RuO4 adsorbed on a full inhibitor layer of acetylacetone (enol) (bound by Hacac + NH2* → C5H7O2* + NH3; 3.4 per nm²) on amorphous Si3N4 with 4.3×10¹⁴ cm⁻² NH2 and 4.3×10¹⁴ cm⁻² NH (1.16 nm² cell) was studied in transition-state theory on rev-vdW-DF2//r²SCAN+rVV10 (remark: not checked against measurements; one patch of a glass that a learned potential made; the slab has a lower form; with estimated vibrations), where its Arrhenius activation energy of molecular desorption (250 °C) equals 0.29 eV, its log10 of the rate constant of molecular desorption in s⁻¹ (150 °C) equals 11.9, its log10 of the rate constant of molecular desorption in s⁻¹ (250 °C) equals 12.6 and its log10 of the rate constant of molecular desorption in s⁻¹ (350 °C) equals 13.1.
(cyclopentadienyl)tris(dimethylamido)hafnium adsorbed on a full inhibitor layer of acetylacetone (enol) (bound by Hacac → C5H7O2* + ½ H2; 2.5 per nm²), less one molecule per cell, on bare Ru(0001) slab (1.57 nm² cell) was studied in transition-state theory on rev-vdW-DF2//r²SCAN+rVV10 (remark: not checked against measurements; with estimated vibrations), where its Arrhenius activation energy of molecular desorption (250 °C) equals 0.82 eV, its log10 of the rate constant of molecular desorption in s⁻¹ (150 °C) equals 9.3, its log10 of the rate constant of molecular desorption in s⁻¹ (250 °C) equals 11.2 and its log10 of the rate constant of molecular desorption in s⁻¹ (350 °C) equals 12.4.
Within transition-state theory on ωB97M-V//r²SCAN+rVV10, Mo(CO)6 adsorbed on a full inhibitor layer of CF3COOH (bound by CF3COOH + OH* → C2O2F3* + H2O; 3.4 per nm²), less one molecule per cell, on amorphous SiO2 surface bearing 4.1 OH groups per nm² (1.45 nm² cell) (remark: not checked against measurements; one patch of a glass that a learned potential made; the slab has a lower form; with estimated vibrations) is found to have a Arrhenius activation energy of molecular desorption (250 °C) of 0.58 eV, a log10 of the rate constant of molecular desorption in s⁻¹ (150 °C) of 9.5, a log10 of the rate constant of molecular desorption in s⁻¹ (250 °C) of 10.9 and a log10 of the rate constant of molecular desorption in s⁻¹ (350 °C) of 11.7.
Within transition-state theory on optB88-vdW//r²SCAN+rVV10, tetrakis(dimethylamido)molybdenum adsorbed on bare W(110) slab (1.13 nm² cell) (remark: not checked against measurements; a lower, reacted state exists; the adsorbed molecule has a nearly broken bond) is found to have a Arrhenius activation energy of molecular desorption (250 °C) of 4.15 eV, a log10 of the rate constant of molecular desorption in s⁻¹ (150 °C) of -26.4, a log10 of the rate constant of molecular desorption in s⁻¹ (250 °C) of -16.9, a log10 of the rate constant of molecular desorption in s⁻¹ (350 °C) of -10.6 and a log10 of the rate constant of molecular desorption in s⁻¹ (450 °C) of -5.9.
Within transition-state theory on HSE06-D3(BJ)//r²SCAN+rVV10, (cyclopentadienyl)tris(dimethylamido)hafnium adsorbed on a full inhibitor layer of butyl(dimethylamino)dimethylsilane (bound by SiMe2(nBu)(NMe2) + H* → SiC6H15* + C2H7N; 2.5 per nm²), less one molecule per cell, on amorphous HfO2 surface bearing 6.7 OH groups per nm² (1.19 nm² cell) (remark: not checked against measurements; one patch of a glass that a learned potential made; with estimated vibrations) is found to have a Arrhenius activation energy of molecular desorption (250 °C) of 0.92 eV, a log10 of the rate constant of molecular desorption in s⁻¹ (150 °C) of 8.2, a log10 of the rate constant of molecular desorption in s⁻¹ (250 °C) of 10.3 and a log10 of the rate constant of molecular desorption in s⁻¹ (350 °C) of 11.7.
MoF6 adsorbed on a full inhibitor layer of 3-hexyne (bound by hexyne → C6H9* + ½ H2; 2.8 per nm²), less one molecule per cell, on clean TiN(100) (1.78 nm² cell) was studied in transition-state theory on optB88-vdW//r²SCAN+rVV10 (remark: not checked against measurements; its electronic state is in doubt; with estimated vibrations), where its Arrhenius activation energy of molecular desorption (400 °C) equals 4.31 eV, its log10 of the rate constant of molecular desorption in s⁻¹ (250 °C) equals -23.8, its log10 of the rate constant of molecular desorption in s⁻¹ (400 °C) equals -14.5 and its log10 of the rate constant of molecular desorption in s⁻¹ (550 °C) equals -8.6.
Within transition-state theory on rev-vdW-DF2//r²SCAN+rVV10, HfCl4 adsorbed on a full inhibitor layer of 2,2,6,6-tetramethyl-3,5-heptanedione (enol) (bound by Hthd → C11H19O2* + ½ H2; 1.3 per nm²) on bare Cu(111) (1.48 nm² cell) (remark: not checked against measurements; the inhibitors move aside, over an unknown barrier; with estimated vibrations) is found to have a Arrhenius activation energy of molecular desorption (250 °C) of 0.37 eV, a log10 of the rate constant of molecular desorption in s⁻¹ (150 °C) of 12.0 and a log10 of the rate constant of molecular desorption in s⁻¹ (250 °C) of 12.9.
Benzoic acid adsorbed on amorphous Al2O3 with 7.2 OH per nm² (1.11 nm² cell) was studied in transition-state theory on HSE06-D3(BJ)//r²SCAN+rVV10 (remark: not checked against measurements; includes a surface proton's move; one patch of a glass that a learned potential made; the slab has a lower form), where its Arrhenius activation energy of molecular desorption (250 °C) equals 1.58 eV, its log10 of the rate constant of molecular desorption in s⁻¹ (150 °C) equals 0.2, its log10 of the rate constant of molecular desorption in s⁻¹ (250 °C) equals 3.8, its log10 of the rate constant of molecular desorption in s⁻¹ (350 °C) equals 6.2 and its log10 of the rate constant of molecular desorption in s⁻¹ (450 °C) equals 8.0.